Formula, Space group, System, Method, Remark, Quadrupole coupling constant e²qQ/h of ⁹⁵Mo [MHz]
α-Al2O3, R-3c, "interstitial Mo, charge +1, spin 1/2, about Ci symmetry, nucleus: Mo with 6 O at 2.12 to 2.14 Å and 2 Al at 2.26 Å, part of the defect and with the most spin", PBEsol on HSE06 geometries, not checked against measurements, -6.23